First-principles data

amorphous In-Zn oxide (In:Zn = 1:5), O atom (bonded to 2 In and 2 Zn; 3.08 Å from the defect) at interstitial H (charge -1; as H on metal; nearest metals Zn at 1.7 Å, Zn at 1.7 Å, In at 2.7 Å, In at 3.0 Å and Zn at 3.0 Å) by LAK on r²SCAN geometries (remark: such values missed their lab check; a learned potential made the glass; usually not the lowest form at this charge) => ¹⁷O quadrupole coupling constant (C_Q) 3.42 MHz